Sn_Ta in a-Ta75Si25, average over sites / RPBE on r2SCAN geometries (remark: not checked against measurements; a learned potential made the glass; some hops end in hardly any well; only 2 sites gave a value; sites were chosen for an easy hop of the host's atom) / barrier to hop into a neighbouring Ta vacancy 0.42 eV / activation energy of the vacancy hop relative to Ta's own (barrier difference less binding) -0.31 eV
oxygen-deficient antipolar Pbca Hf0.5Zr0.5O2 with cation fractions of 6.25% Al and 6.25% Sc compensated by vacancies at 3.12% of the oxygen positions, stress-free, Hf14Zr14Al2Sc2O62 SQS supercell, one configuration / DFT-PBEsol (remark: not checked against measurements) / calculated band gap (counting any defect levels) 3.71 eV
monoclinic HfO2 (P21/c, monoclinic), nickel interstitial, charge -1, spin 1/2, about C1 symmetry, nucleus: Hf with 7 O at 2.10 to 2.29 Å and 1 Ni at 2.61 Å, 2.61 Å from the atom with the most spin / r2SCAN on HSE06 geometries (remark: this charge is never the stable one) / net spin on the atom (in its Voronoi cell) 0.054 electrons
clean buckled-dimer Si(100)-p(2×2), reaction Hf(NEtMe)4 → Hf(NEtMe)3* + NEtMe* (dissociative adsorption), surface supercell of 1.18 nm² / RPBE//r2SCAN+rVV10 (remark: not checked against measurements; other bonds change too) / reaction energy (from the separated reactants to the product) -0.68 eV
rutile SnO2, erbium substituting for tin, [defect] = 1×10²⁰ cm⁻³, q = -1, ignoring scattering from mobile carriers / PBEsol (partly with r2SCAN force constants) + T-matrix and Boltzmann transport (remark: the same calculation in r2SCAN missed its lab check on dopants that give free carriers; the defect's scattering is probably a little low) / lattice thermal conductivity at 300 K (perpendicular to c) 26.1 W/(m K) / lattice thermal conductivity at 300 K (along c) 37.1 W/(m K)
missing Ta atom in amorphous Ta40W35Si25, average over sites / RPBE on r2SCAN geometries (remark: not checked against measurements; a learned potential made the glass; only 2 sites gave a value; sites were chosen for an easy hop of the host's atom) / barrier for a neighbouring Ta atom to hop in 0.83 eV
Cl segregants at the asymmetric 52.2° Σ75 (3 -4 0)/(2 -11 10) grain boundary in fcc Cu, lowest-energy configuration from the search, coverage 4.17 nm⁻² / DFT-r2SCAN (remark: not checked against measurements; the solute changed the boundary's structure) / segregation energy from its most stable site in bulk Cu (negative if bound) (mean per solute atom) -2.01 eV
clean amorphous Al2O3 surface, C atom (in C2H6Al; bonded to 3 H and Al) of reacted AlMe2Cl (split into C2H6Al (on Al and O) and Cl (on Al)), areal coverage of 0.90 per square nanometer / r2SCAN on r2SCAN+rVV10 geometries (remark: one small patch, and a learned potential made the glass; other products may be lower) / Bader charge of C (ground state) -0.75 e / Bader charge of C (with the core hole, counting its charge) -1.38 e / adsorbate's gain of Bader electrons with the core hole (which overstates the charge transfer) 0.12
interstitial H near the Si(001)/Si3N4 interface, 0.3 Å into the Si from interface 2, bonded to 1 N at charge +1, bonded to 1 N at charge -1 / DFT-HSE06 (remark: one site in one model; the H stays a proton, with its electrons on the stack's own atoms; this method missed its lab check; includes rebonding) / vertical level above valence band of Si (charge 0 to +1) 0.26 eV / relaxation energy after the vertical transition (charge 0 to +1) 0.59 eV / mass-weighted displacement ΔQ between the charge states (+1/0) 5.6 amu^½ Å
adsorbed CCCCC on Mo(110) / optB88-vdW//rev-vdW-DF2 (remark: the same calculation in rev-vdW-DF2 missed its lab check) / formation energy (against CH4(g) and H2(g)) 5.91 eV
NbAs (I41md), free-standing 0.59 nm thick (001) film, 4 atomic layers, unlike faces with the top one Nb-terminated, with 8.3 N atoms/nm² adsorbed in an ordered layer on the top face, 300 K, current along the less conductive in-plane <100> axis / RPBE on rescaled r2SCAN geometries (remark: not checked against measurements) / ballistic conductance per width 5.14 G₀/nm / ballistic conductance per cross-sectional area 0.670 ×10¹⁵ S/m² / ratio to the bulk's ballistic conductance per area 12.5 / ratio to the bulk's conductivity (at the same constant relaxation time) 6.92 / ratio to the clean film's ballistic conductance (along the same crystal direction) 1.86
a free-standing (0001) film of 6 cation layers cut from α (corundum, R-3c) Ga2O3, indexed on a 5.0 × 5.0 × 13.4 Å cell, bare / one-shot HSE06 on r2SCAN+rVV10 orbitals and geometries (remark: not checked against measurements; the k-mesh can miss a band edge) / electron affinity (from the bulk band edge, mean of both faces) 3.42 eV